Calculations on Pd in place of one Si atom 1.9 Å below the Si-terminated TaSi2(10-12) surface with RPBE on rescaled rev-vdW-DF2 geometries (remark: the same calculation in rev-vdW-DF2 missed its lab check on pure metals) yield a substitutional energy of Pd at the Si site (μ_Pd and μ_Si from the pure solids) of 1.05 eV and an energy of the impurity at this site relative to the same kind of site 4.2 Å deep (negative means more stable here) of -0.13 eV. With one-shot HSE06 on r²SCAN+rVV10 orbitals and geometries, we obtain for an unsupported (100) nanosheet comprising 6 cationic layers of orthorhombic Pca21-Hf0.5Zr0.5O2 (P ∥ c, alternating Hf/Zr planes, 1×2 supercell, unpassivated, 2 Sm_Hf + 1 V_O per 51 Å² cell, dopants in the topmost cation layer of the face with the lower pre-doping vacuum level) (remark: not checked against measurements; the doped film is only metastable; the k-mesh can miss a band edge; 4f levels left out) an ionization potential, face with the higher vacuum level before doping of 8.36 eV, an ionization energy of the face with the lower pre-doping vacuum level of 6.82 eV, an EA of the face with the higher vacuum level before doping of 3.40 eV, an EA of the face with the lower vacuum level before doping of 1.86 eV and a calculated band gap (counting any surface states) of 4.96 eV. Calculations on the (Ca_Ga + Fe_Ga) complex in gallium nitride (charge -1, spin 5/2, about Cs symmetry, nucleus: N with 1 Fe at 1.89 Å, 2 Ga at 1.89 to 1.90 Å and 1 Ca at 2.23 Å, 1.89 Å from the atom with the most spin) with HSE06 hybrid DFT yield a nitrogen-14 hyperfine interaction tensor eigenvalue closest to zero of 4.44 MHz, a principal component of A(¹⁴N) with the second-largest magnitude of 6.60 MHz, a principal ¹⁴N hyperfine coupling constant of largest magnitude of 7.70 MHz and a core-polarization contribution to the ¹⁴N isotropic hyperfine coupling constant of -2.33 MHz. Calculations on the Si_Al defect in purple plague (space group No. 225) (Δμi ≤ 0 and vacancy E_f ≥ 0 as the only bounds on the rich limits, no limits from other compounds) with r2SCAN meta-GGA (remark: not checked against measurements) yield a solution energy of Si under Au-rich conditions, relative to bulk Si of 0.21 eV and a solution energy of Si under Al-rich conditions, relative to bulk Si of 0.93 eV. With r2SCAN meta-GGA, we obtain for the (F_O + Y_La) complex in hexagonal lanthanum oxide (lowest-energy configuration for each charge state) (remark: not checked against measurements) a relaxation volume in charge state +1 with the Fermi level at the valence band maximum of -4.1 Å3, a charge-state +1 relaxation volume, Fermi level pinned to the conduction band edge of -3.8 Å3, a change in formation energy per unit tensile biaxial strain in the (001) plane for charge state +1 with the Fermi level at the valence band maximum of 58 meV/%, a strain derivative of the defect formation energy for uniaxial stress along [100] (tensile strain positive), charge state +1, EF at the VBM, minimum over defect orientations of 7 meV/% and a formation energy change per unit tensile strain under [100] uniaxial stress, highest value over orientations, q = +1, EF at the valence band maximum of 19 meV/%. With rev-vdW-DF2, we obtain for CH3C(CH2)OH adsorbed on the W (110) facet (remark: this method missed its lab check on binding energies) a harmonic free energy of adsorption at 10 Pa and 200 °C of -0.71 eV, a harmonic free energy of adsorption at 10 Pa and 300 °C of -0.42 eV and a harmonic free energy of adsorption at 10 Pa and 400 °C of -0.13 eV. Calculations on the reaction Mo(N(CH3)2)4* + H* → Mo(N(CH3)2)3* + HN(CH3)2* on Si-terminated Mo5Si3(110) with RPBE//rev-vdW-DF2 (remark: this method puts whole depositions too far uphill) yield a reaction energy with each species adsorbed separately of -0.25 eV. Calculations on the 36 In atoms in amorphous In-Ga-Zn oxide (In:Ga:Zn = 3:2:1) (defect-free, quenched sample 8) with r2SCAN meta-GGA (remark: not checked against measurements; a learned potential made the glass) yield a mean initial-state In 1s BE shift of the 14 atoms with 5 O nearest neighbors (vs. the overall In mean) of 0.10 eV and a mean initial-state In 1s BE shift of the 21 atoms with 6 O nearest neighbors (vs. the overall In mean) of -0.07 eV. With rev-vdW-DF2, we obtain for an ordered monolayer of the thiol C6HF5S (R-SH → RS* + ½ H2, R = pentafluorophenyl) on pristine TiN(100) (surface density 2.8 molecules per nm², 1 in each cell) (remark: this kind of calculation missed its lab check) a SAM thickness (uncoated surface's top atom to molecules' top atom, H atoms excluded) of 5.9 angstrom. With r2SCAN meta-GGA, we obtain for O on N's site next to a vacancy of N in wurtzite AlN (space group P63mc) (charge -2, Cs symmetry, atom: the defect's O, with 3 Al as neighbours) an Einstein frequency along the stiffest axis (all other atoms fixed) of 628 cm^-1, a second-highest vibrational wavenumber from the single-atom partial Hessian (all other atoms frozen) of 510 cm^-1 and a lowest principal Einstein frequency of the atom with the rest of the lattice held fixed of 319 cm^-1. Calculations on the Fe_Al defect in Ga3AlP4 (space group No. 215) (chemically ordered alloy) with r²SCAN with HSE06 band edges (remark: less sure for a partly filled d or f shell; a charge may not be stable; this method missed its lab check) yield a double acceptor level (−/2−) above Ev of 2.01 eV and a double acceptor level (−/2−) below Ec of 0.27 eV. Calculations on the Ag_Ga defect in gallium arsenide (in the q = -2 charge state) with r2SCAN meta-GGA yield a 4-atom average of the As net atomic charge (Bader) at 2.5 Å from the defect center of -0.59 e and a 11-atom average of the Ga net atomic charge (Bader) at 4.0 Å from the defect center of 0.66 e. Calculations on the gas-phase dissociative ionization e⁻ + CoCp(CO)(OH2) → CoCp(CO) + H2O⁺ + 2 e⁻ with B2GP-PLYP-D3(BJ)//ωB97X-D3(BJ) (remark: not checked against measurements; a ground state's spin is unsure; spin-contaminated) yield a thermodynamic threshold (T = 0 K) of 12.16 eV. Calculations on H-adsorbed β-Si3N4(0001) (rearranged, initially bare, 5.3 atoms/nm²) (A = 1.50 nm² per surface cell) with HSE06//r²SCAN+rVV10 (remark: a rebuilt layer, which a real surface needn't reach) yield an Ev of the slab's upper half relative to E_vac of -6.10 eV and a LUMO level of the upper half of the slab relative to vacuum of -1.20 eV. Calculations on the (Nb_Hf + Y_Hf) complex in monoclinic hafnium oxide (space group No. 14) (charge 0, atom: Y with 7 O at 2.15 to 2.33 Å, part of the defect) with HSE06 ΔSCF on r²SCAN geometries (remark: such values missed their lab check, which had only other elements) yield an Y 3d XPS chemical shift vs. Y on the Hf site (q = -1) of 0.34 eV. With rev-vdW-DF2, we obtain for CH3CH(CH3)NCHCH3 on (010)-oriented NiSi with a mixed Ni/Si terminating layer (crystal axes chosen so that b < a < c) a ΔE_ZPE,ads of 0.06 eV, a Bader charge on the adsorbate (net) of -1.25 e, a ΔΦ upon adsorption (1 adsorbate per 1.16 nm²) of -0.70 eV and a highest adsorbate normal-mode frequency (harmonic approximation) of 3035 cm^-1.